{"compound": "FeB-type MnB", "space_group": "Pnma", "system": "+2% biaxial strain in the (100) plane, other dimensions held", "method": "PET-OMat-S (machine-learned potential)", "energy relative to the unstrained cell [meV/atom]": 14.27, "mean in-plane stress, positive in tension [GPa]": 12.94}
{"compound": "BaSrGa", "space_group": "F-43m", "method": "rev-vdW-DF2", "volume [Å³ per atom]": 41.7}
{"compound": "CeCoSiGe2", "space_group": "I4mm", "method": "DFT-PBEsol", "volume [Å³ per atom]": 16.8}
{"compound": "BaAgGe3", "space_group": "I4mm", "method": "DFT-PBEsol", "bulk modulus [GPa]": 66}
{"compound": "ZrIrCoAl", "space_group": "F-43m", "system": "under biaxial strain of +1.2% in the (001) plane", "method": "DFT-PBEsol", "lowest optical phonon at the zone centre (negative if imaginary) [cm⁻¹]": 158.3}
{"compound": "indium monosulfide", "space_group": "Pnnm", "system": "under biaxial strain of -0.8% in the (001) plane", "method": "DFT (LDA)", "remark": "doubtful: the result may owe much to the strain of another method's geometry", "calculated band gap [eV]": 1.32, "experiment": "unstrained InS (orthorhombic, Pnnm): band gap = 2.07 eV (4.2 K)"}
{"compound": "SrAl2S4", "space_group": "I422", "method": "DFT (LDA)", "hole mass (harmonic mean over directions) [m_e]": 1.364}
{"compound": "MgCu2SiSeTe3", "space_group": "Cm", "system": "under biaxial strain of +1.5% in the (001) plane", "method": "HISS", "lowest optical phonon at the zone centre (negative if imaginary) [cm⁻¹]": 56.13}